r2SCAN meta-GGA run on hexagonal Mg10Ag3Au3 in P-62m finished: average Bader volume of Mg = 7.3 Å3, average Bader volume of Ag = 37.7 Å3, average Bader volume of Au = 41.2 Å3